DFT results

compound	system	functional	remark	net spin polarization N↑ − N↓ in charge state -1 [μB]	shortest C-C distance across the vacancy in charge state -1 [angstrom]	Hirshfeld spin population of the most spin-polarized atom, C, charge state -1 [μB]
a Si vacancy near the interface of nitrided SiO2 on the polar faces of 4H-SiC	6.4 Å into the 4H-SiC from interface 2, the C face, (000-1), of 4H-SiC against nitrided SiO2, at a site bonded to 4 C	HSE06	one site in one model	3	3.31	0.49